First-principles data

tungsten diffusion along the (11-23)[1-100] symmetric tilt grain boundary in hexagonal close-packed ruthenium by r²SCAN (remark: this method missed its lab check) -> substitutional tungsten energy relative to the most stable tungsten state there 0.00 eV, energy of the W_Ru–V_Ru pair relative to the most stable W state there 1.65 eV, W interstitial(cy) energy relative to the W ground-state configuration there 1.75 eV